First-principles data

crystal; space group; system; measured; theory; remark; magnetization M [μB/atom]
Sc2FeRu; P4/mmm; -; -; hybrid DFT (HSE06); -; 0.56
tetragonal F2FeO2Sr2; No. 139; -; -; DFT (PBEsol); -; 0.45
Sc6Co4NiPd; I4/mmm; -; -; HSE12; -; 0.15
L12 Pd3V; -; biaxially strained by +2.4% in the (111) plane; -; WC; not the ground state; 0.32
monoclinic BrClCu; No. 11; at the lattice parameters of AgBrCl; -; rVV10; -; 0.29
orthorhombic ordered Ti0.75Zr0.25; No. 65; at the lattice parameters of Sc3Zr; -; r²SCAN+rVV10; doubtful; 0.24
tetragonal Fe2GeS4; No. 121; -; -; DFT (r2SCAN); -; 0.00
cubic Fe2Pd; No. 227; -; -; optB86b-vdW; -; 1.64
hexagonal AsCu3Fe3Sb2; No. 174; -; -; MS0; not the ground state; 0.96
orthorhombic AtO2V; No. 63; -; -; rVV10; -; 0.23
hexagonal CeHI2; No. 194; -; -; HSE12s; -; 0.25
tetragonal CuFePd2; No. 123; +1.5% axial strain in the [001] direction; -; optPBE-vdW; -; 0.87
Mn2OSe; I-42d; on the lattice of Zn2OSe; -; DFT (LDA); -; 2.31
LiLu2RuO6; P21/c; on the lattice of LiLa2RuO6; -; DFT (r2SCAN); -; 0.30
Pt7Ni2; P-31m; at 7.5 GPa; -; BEEF-vdW; -; 0.40
cubic GaMnRh2; No. 225; +0.75% axial strain in the [001] direction; -; HSEsol; -; 1.18
cubic Ag3V; No. 221; -; -; hybrid DFT (HSE06); -; 0.93
Fe6Co2NiPd3; C2/m; -; -; DFT (PBEsol); -; 1.74
1T-MnSe2; -; biaxially strained by +0.75% in the (0001) plane; MnSe2 (P-3m1): saturation moment per atom = 1.3 μB (monolayer, film, approximate, MBE-grown on GaSe-seeded GaAs); optB86b-vdW; -; 0.92
L12 PtNi3; Pm-3m; -1% biaxial strain in the (110) plane; unstrained PtNi3 (Cu3Au type, Pm-3m): saturation moment per atom = 0.415 μB (0 K, ordered state); DFT (PBEsol); -; 0.59
Mn3HgS2Se2; R3m; -; -; WC; not the ground state; 1.87
monoclinic Mn3Ni6PdPt2; No. 12; -; -; DFT (PBEsol); -; 1.16
tetragonal AlFeMn2; No. 123; at the lattice parameters of Mn2FeGa; -; AM05; -; 1.36
triclinic F6O2Rh; No. 2; external pressure of 2 GPa; -; HISS; -; 0.11
RuCo2Ag; P3m1; -; -; DFT (r2SCAN); -; 0.85
rhombohedral Ba2BiO6Os; No. 148; +0.75% axial strain in the [1-100] direction; -; DFT (PBEsol); not the ground state; 0.30
monoclinic F6MoSr; No. 12; biaxially strained by -0.75% in the (100) plane; -; DFT (r2SCAN); doubtful: it relaxed to a cell whose proportions differ from the given one's by over 8%; 0.25
rhombohedral BiFeO3; No. 161; biaxially strained by -2% in the (10-10) plane; BiFeO3 (perovskite): saturation moment per atom = 0.01 μB (in a saturating field, 5 K, weak ferromagnetism of canted antiferromagnet, epitaxial film, SQUID magnetometry); DFT (r2SCAN); -; 0.00
tetragonal ordered FeCo2Al0.5Ga0.5C; No. 139; -; -; DFT (LDA); -; 0.16
tetragonal Br2I4MoRb2; No. 139; -; -; DFT (r2SCAN); -; 0.22
orthorhombic N2VZr; No. 51; at the lattice parameters of ZrTiN2; -; DFT (LDA); -; 0.08
ZrFe4Au; F-43m; -1.5% biaxial strain in the (001) plane; -; HISS; -; 1.76